{"compound": "hexagonal GaRu2", "space_group": "P6_3/mmc", "system": "on the lattice of Ni2Ga", "method": "GGA-PBEsol", "mean nearest-neighbour distance [Å]": 2.366, "mean first-shell distance ⟨R⟩ for the Ru site [Å]": 2.562}
{"compound": "cubic ordered GaSb0.25As0.75", "space_group": "P-43m", "method": "GGA-PBE", "mean nearest-neighbour distance [Å]": 2.536, "a-axis length [Å]": 5.885, "average distance from the Ga site to its 4 nearest neighbors [Å]": 2.549}
{"compound": "orthorhombic ordered Sn0.5Ge0.5S0.5Se0.5", "space_group": "Pmc2_1", "system": "+1.5% uniaxial strain along [001], other dimensions held", "method": "rev-vdW-DF2", "mean nearest-neighbour distance [Å]": 2.535, "shortest Sn–neighbor distance in the first coordination shell [Å]": 2.696, "distance from tin to the furthest atom in its first coordination sphere [Å]": 2.855}
{"compound": "orthorhombic ordered HgSe0.125S0.5Te0.375", "space_group": "Cmm2", "system": "on the lattice of In8SeS4Te3", "method": "GGA-PBEsol", "mean nearest-neighbour distance [Å]": 2.731, "mean first-shell distance ⟨R⟩ for the Hg site [Å]": 3.407}